{"formula": "neutral Al atom interacting with a neutral Ta atom in vacuum", "case": "lowest electronic state found, classical scattering by the repulsive part of the potential, by centre-of-mass energy", "xc": "scalar-relativistic Hartree-Fock", "remark": "not checked against measurements", "momentum transfer cross-section σ_mt at a collision energy of 100 eV [Å²]": 3.99, "momentum transfer cross-section σ_mt at a collision energy of 300 eV [Å²]": 2.36, "momentum transfer cross-section σ_mt at a collision energy of 1000 eV [Å²]": 1.19, "momentum transfer cross-section σ_mt at a collision energy of 3000 eV [Å²]": 0.603}
{"formula": "dissociation of adsorbed Al(C₂H₅)(CH₃O) into adsorbed Al(C₂H₅) and CH₃O on the Al-terminated Al₃Ta(110) surface", "xc": "rev-vdW-DF2", "remark": "the saddle has no imaginary mode on a rigid slab", "aluminum-oxygen distance in the activated complex (bond being broken) [Å]": 3.23, "ZPE difference between transition state and initial state [eV]": -0.02}
{"formula": "alpha-quartz SiO₂", "sg": "#154", "case": "germanium–carbon defect pair (Ge_Si–C_Si), charge +1, spin 1/2, about C1 symmetry, nucleus: O with 2 Si at 1.60 to 1.62 Å, 2.57 Å from the atom with the most spin", "xc": "r2SCAN on HSE06 geometries", "¹⁷O NQCC [MHz]": -4.89, "Voronoi spin population of the atom [electrons]": 0.067}
{"formula": "amorphous Ga-Zn oxide (Ga:Zn = 2:1)", "case": "O vacancy (charge +1; the missing O was bonded to 2 Ga and 1 Zn; nearest metals Ga at 1.6 Å, Zn at 2.0 Å, Ga at 2.5 Å, Zn at 2.9 Å and Ga at 3.1 Å)", "xc": "r²SCAN", "remark": "not checked against measurements; a learned potential made the glass; this form is never the stable one in HSE06", "overall ESR hyperfine broadening from In, Ga and H nuclei (standard deviation σ) [mT]": 99.4, "second-moment width √M_2 of the full In, Ga and H ESR hyperfine envelope omitting the nucleus with the largest share of M_2 [mT]": 4.3, "spin-density participation ratio normalised to a cell of about 170 atoms": 0.031}
{"formula": "hexagonal La₂O₃", "case": "silicon-on-lanthanum substitution (Si_La), in its lowest form at each charge", "xc": "DD-r2SCAN", "remark": "not checked against measurements", "lowest principal elastic dipole moment at charge -1 and E_F = E_v (positive sign: defect expands the lattice) [eV]": 0.6, "elastic dipole P_mid (intermediate eigenvalue, positive for outward expansion of the crystal), charge -1, E_F = VBM [eV]": 2.0, "highest principal component of the elastic dipole tensor, P_max (charge state -1, Fermi level at the valence band maximum, positive for expansion of the host) [eV]": 7.4}
{"formula": "CoSi", "sg": "P213", "case": "free-standing 0.59 nm diameter [111] nanowire, 20 atoms per repeat, as Co10Si10", "xc": "RPBE on rescaled r2SCAN geometries", "remark": "this method missed its lab check on elements' work functions", "electron work function [eV]": 4.32}
{"formula": "clean Cu(111)", "case": "(cyclopentadienyl)tris(dimethylamido)hafnium adsorbed on a full inhibitor layer of methanethiol (bound by MeSH → CH3S* + ½ H2; 6.1 per nm²), 1.48 nm² cell", "xc": "r2SCAN+rVV10", "closest Hf···H contact, Hf of the molecule to H of an inhibitor [Å]": 2.98, "precursor Hf height above the top non-hydrogen atom of the undisturbed layer [Å]": 3.6, "adsorbate net charge from Bader analysis [e]": 0.01}
{"formula": "EtOH adsorbed on β-Si3N4(0001) with 6.0 NH2 and 6.0 NH per nm²", "case": "coverage 0.67 per nm², intact", "xc": "r2SCAN+rVV10", "closest H···N hydrogen-bonding contact, adsorbate O-H as donor [Å]": 1.86, "largest change in d(O–H) from the free to the adsorbed molecule [Å]": 0.028, "largest change in carbon-carbon bond length on adsorption [Å]": 0.010}
{"formula": "gaseous GeH2I", "case": "name: iodogermyl radical", "xc": "ωB97X-D3(BJ)", "center–ligand internuclear distance R(Ge–H) [Å]": 1.541, "d(Ge–I) [Å]": 2.483, "angle H-Ge-H [degrees]": 111, "θ(H–Ge–I) [degrees]": 108}
{"formula": "HfCl4 adsorbed on bare θ-TaN(0001), ending in Ta", "case": "coverage 1.12 per nm², intact", "xc": "r2SCAN+rVV10", "remark": "this method missed its lab check; partly dissociated, with a bond stretched by over 18%; the surface is metastable, as it has a lower form; at best metastable, as a reacted form is lower in r2SCAN+rVV10", "electronic adsorption energy ΔE_ads, exothermic negative [eV]": -3.64}
{"formula": "ScF₃(100) at its fivefold site", "case": "reaction ScCl3* → Sc vacancy + ScCl3(g) at a top Sc atom (originally bonded to 5 F), 1.62 nm² cell", "xc": "HSE06-D3(BJ)//r2SCAN+rVV10", "remark": "not checked against measurements; a state may be metastable; the vacancy's form may be peculiar to r2SCAN+rVV10", "energy cost of releasing the etch product from the surface into the gas phase [eV]": 5.34}
{"formula": "hydroxylated α-Al₂O₃(0001) (15.3 bridging OH/nm²)", "case": "O atom (in C2H6AlO3; bonded to H, O and Al; donating an H bond to O) of the adsorbed product of the step O-AlMe2* + O3 → O-AlMe(CH2-OOOH)* (earlier: AlMe3 monomer binds at O-H and loses Me as CH4), coverage 0.73 per nm²", "xc": "PBEsol ΔSCF on r2SCAN+rVV10 geometries", "remark": "its lab check passed, but had no case like this; the product may have lower forms", "O 1s XPS peak position on a binding-energy scale zeroed at the adsorbate-free surface's vacuum level and calibrated with one measured line [eV]": 537.54, "ΔE_B(O 1s) relative to the substrate line [eV]": 3.20}
{"formula": "wurtzite AlN with Zn on 8.33% of the cation sites and Ti on 8.33% of the cation sites", "case": "stress-free, one quasi-random Al40Zn4Ti4N48 cell", "xc": "GGA-PBEsol", "remark": "the same calculation in r2SCAN+rVV10 missed its lab check", "electromechanical coupling factor kt² [%]": 9.2}
{"formula": "P42/nmc tetragonal HfO₂:(Y,F), Y on 3.12% of cation sites, F on 1.56% of anion sites", "case": "stress-free, one quasi-random Hf31YO63F cell", "xc": "DFT-LDA", "remark": "the same calculation in r2SCAN+rVV10 missed its lab check", "E − E_Pca2_1 [meV per formula unit]": 65.6}
{"formula": "cubic ZnS", "sg": "#216", "case": "glide on (111) with slip vector 1/2[11̄0], in the shuffle set, under 3% tensile strain along the plane's normal, counting the work against that constant stress", "xc": "PBEsol on r2SCAN geometries", "remark": "not checked against measurements", "unstable stacking fault energy γ_usf with in-plane relaxation also allowed [mJ/m²]": 855}
{"formula": "amorphous Ga-Zn oxide (Ga:Zn = 1:1)", "case": "O atom (neighbours Ga at 1.87 Å (which has 3 O), Ga at 1.93 Å (5 O), Zn at 2.10 Å (4 O), Zn at 2.21 Å (5 O); 2.3 Å from the defect) at an O vacancy (charge +1; the missing O was bonded to 1 Ga and 2 Zn; nearest metals Ga at 1.8 Å, Zn at 2.1 Å, Zn at 2.2 Å, Ga at 2.9 Å and Ga at 3.3 Å)", "xc": "HSE06 on r2SCAN geometries", "remark": "a learned potential made the glass; this form is never the stable one in HSE06", "s-projected atomic spin population (PAW sphere) [electrons]": 0.009, "p-orbital spin population in the atom's PAW sphere [electrons]": 0.088}
{"formula": "clean (001) surface of C54-type TiSi₂", "case": "reaction [C4H9O3P]H* + HfCl4 → [C4H9O3P]HfCl3* + HCl at a full inhibitor layer of butylphosphonic acid (bound by BuPO3H2 → PC4H10O3* + H*; 3.8 per nm²), 1.57 nm² cell", "xc": "r2SCAN+rVV10", "remark": "not checked against measurements; the slab has a lower form", "energy of the transition state with respect to the separated reactants [eV]": -0.75, "transition-state energy relative to the adsorbed state [eV]": 0.61}
{"formula": "gas-phase reaction Hf(iPr)4 → HfH(iPr)3 + propene", "xc": "r2SCAN-D4//PBE0-D3(BJ)", "remark": "not checked against measurements; the saddle lies below the separated products", "ΔH‡ (298 K), one step [kJ mol⁻¹]": 104.2}
{"formula": "bixbyite In₂O₃", "sg": "#206", "case": "carbon-on-oxygen substitution (C_O), charge +2, C1 symmetry, local vibrational mode: the 2nd highest of 3, mainly a stretch of O-C", "xc": "PBEsol at r2SCAN's lattice", "remark": "its lab check passed, but had no case like this", "harmonic wavenumber ν̃ [cm⁻¹]": 1276}
{"formula": "gaseous WH2F2⁻", "case": "quartet, anion of: difluorodihydridotungsten", "xc": "ωB97X-D3(BJ)", "remark": "a ground state's spin is unsure", "center–ligand internuclear distance R(W–H) [Å]": 1.755, "center–ligand internuclear distance R(W–F) [Å]": 1.978, "angle F-W-F [degrees]": 123, "smallest F–W–H valence angle [degrees]": 88, "widest F–W–H angle [degrees]": 135, "angle H-W-H [degrees]": 91}
{"formula": "monoclinic ZrO₂", "case": "phosphorus in an interstitial position (Pᵢ)", "xc": "r²SCAN", "closest phosphorus–oxygen distance, charge state +5 [Å]": 1.52, "closest phosphorus–oxygen distance, charge state +3 [Å]": 1.59, "closest phosphorus–oxygen distance, charge state +1 [Å]": 1.71, "closest phosphorus–oxygen distance, charge state -1 [Å]": 1.75, "closest phosphorus–zirconium distance, charge state -3 [Å]": 2.44}
{"formula": "gaseous IrCl⁻", "case": "quartet, anion of: iridium monochloride", "xc": "ωB97X-D3(BJ)", "remark": "a ground state's spin is unsure", "Ir partial atomic charge (Hirshfeld) [e]": -0.54, "Cl partial atomic charge (Hirshfeld) [e]": -0.46, "Hirshfeld ρ_s(Ir)": 2.81, "Hirshfeld ρ_s(Cl)": 0.20}
{"formula": "clean W(110)", "case": "reaction [C2H3O2]* + Hf(MeCp)2Me(OMe) → Me* + [C2H3O2]Hf(MeCp)2(OMe)* (Hf(MeCp)2Me(OMe) = methoxo(methyl)bis(methylcyclopentadienyl)hafnium) at a full inhibitor layer of acetic acid (bound by AcOH → C2H3O2* + ½ H2; 7.4 per nm²), 1.48 nm² cell, gas at 10 Pa", "xc": "transition-state theory on rev-vdW-DF2//r2SCAN+rVV10", "remark": "not checked against measurements; from a constrained structure, not a true saddle; its electronic state is in doubt; the final products' energy is unknown; with estimated vibrations", "log10 of the site-normalised net rate (s⁻¹) at 150 °C, parallel reactions not considered": -83.7, "log10 of the site-normalised net rate (s⁻¹) at 250 °C, parallel reactions not considered": -68.7, "log10 of the site-normalised net rate (s⁻¹) at 350 °C, parallel reactions not considered": -58.5}
{"formula": "gas-phase dissociation MoOCl(NEtMe) → MoOCl + NEtMe", "xc": "B2GP-PLYP-D3(BJ)//ωB97X-D3(BJ)", "remark": "not checked against measurements; a ground state's spin is unsure", "energy required to break the bond at T = 0 K [eV]": 3.51}
{"formula": "an O vacancy holding one H in amorphous In-Ga-Zn oxide (In:Ga:Zn = 3:1:2)", "case": "charge +1, with H bonded to In at 1.85 Å, Zn at 1.95 Å, and 2.60 Å from the nearest O", "xc": "r²SCAN", "remark": "a learned potential made the glass; this method's wavenumbers just missed their lab check", "wavenumber of the stiffest harmonic H mode [cm⁻¹]": 1363, "Bader charge of H [e]": -0.45}
{"formula": "chlorinated monoclinic HfO2(-111), with 9.2 Cl per nm²", "case": "ligand transfer Cl* + Zn(C2H5)2 → C2H5* + ZnCl(C2H5), which hands C2H5 to a top Hf atom (originally bonded to 4 O and 3 Cl), 1.31 nm² cell", "xc": "RPBE//r2SCAN+rVV10", "remark": "r2SCAN+rVV10 missed its lab check on barriers; a lower path may exist; includes the strain of a crowded layer; the products lie above the transition state; the saddle covers only part of the step", "intrinsic barrier from the adsorbed state [eV]": 1.53, "E_TS − E_separated reactants [eV]": 1.88}
{"formula": "trisilylamine adsorbed on bare Ru(0001)", "case": "coverage 0.99 per nm², reacted: split into Si3NH6 (on Ru) and 3 × H (on Ru), 3 Si-H bonds opened", "xc": "vdW-DF2", "remark": "the same calculation in r2SCAN+rVV10 missed its lab check", "reactive adsorption energy E_ads vs. gas-phase adsorbate (more negative = stronger binding) [eV]": -3.55}
{"formula": "Si₂₈B₂₄N₅₄C₈H₁₀ model of amorphous SiBCN with 8 at.% hydrogen", "case": "reaction Si-N + H2 → Si-H + H-N of one molecule with one Si-N bond, at one 1.75 Å bond picked as typical, with the attacked Si bonded to 4 N, and the leaving N to 1 B and 2 Si at angles of 109° and 129° to the bond, in the product", "xc": "r2SCAN+rVV10", "remark": "the glass is a bond-switching model; other bonds change too; the attacked bond doesn't fully break", "net Bader charge of the silicon atom under attack [e]": 3.07, "net atomic charge of the leaving N from Bader analysis [e]": -1.96, "partial charge (Bader) on the attacking H of the molecule [e]": -0.71, "Bader charge on the transferred H atom [e]": 0.45}
{"formula": "SiH3(NMe2) adsorbed on Si(100)-(2×1), with one NH2 and one H on each dimer, and every NH2 on the same side of the row", "case": "coverage 0.85 per nm², intact", "xc": "r2SCAN+rVV10", "distortion energy of the surface on adsorption [eV]": 0.01, "E(adsorbate in adsorbed geometry) − E(relaxed free adsorbate) [eV]": 0.01, "adsorbate-slab interaction energy, excluding deformation energies [eV]": -0.41, "non-local dispersion part of the adsorption energy [eV]": -0.26}
{"formula": "reaction Ti(HN(CH3)2)(N(CH3)2)2Cp(NH)* → Ti(N(CH3)2)2Cp(NH)* + HN(CH3)2* on N/Ti-terminated TiN(100)", "xc": "rev-vdW-DF2", "remark": "the barrier may be far too high, as the path may not begin at the reactant's lowest pose", "titanium-nitrogen distance in the activated complex (bond being broken) [Å]": 2.50, "magnitude of the imaginary frequency at the transition state in the rigid-slab approximation [cm⁻¹]": 76, "Bader charge on the adsorbate in the transition state (net) [e]": -0.69, "ZPE difference between transition state and initial state [eV]": -0.03}
{"formula": "non-crystalline InGaZnO₄ formed by cooling at 3 kelvin per picosecond", "case": "Zn atom (bonded to 5 O; 3.84 Å from the defect) at an O vacancy holding one H (charge +1; as H on metal; the missing O was bonded to 1 In, 1 Ga and 2 Zn; nearest metals Zn at 1.7 Å, Zn at 1.8 Å, Ga at 2.1 Å, In at 3.0 Å and Zn at 3.2 Å)", "xc": "r²SCAN", "remark": "such values missed their lab check; a learned potential made the glass; includes a lasting rearrangement of the glass", "QCC C_Q for Zn-67 [MHz]": 12.1, "asymmetry parameter η of the electric field gradient tensor": 0.56}
{"formula": "gaseous SiH2(SiMe3)", "case": "name: dihydrido(trimethylsilyl)silicon", "xc": "ωB97M-V//ωB97X-D3(BJ)", "Si 3p character of the orbital vacated on vertical ionization [%]": 86, "Si 3s character of the orbital vacated on vertical ionization [%]": 5, "RMS radius of the orbital vacated by vertical ionization [Å]": 1.8}